First-principles data

Crystal; Space group; System; Method; Remark; Smallest niobium–nitrogen separation at maximum stress between atoms that were neighbours at zero strain [angstrom]; Length of the longest original Nb–N bond at the stress maximum [angstrom]
cubic niobium mononitride; Fm-3m, no. 225; sheared along [100] on (001), cell otherwise free to relax; r²SCAN; in r2SCAN the structure is unstable, or nearly so, even before it's strained; 2.2; 2.22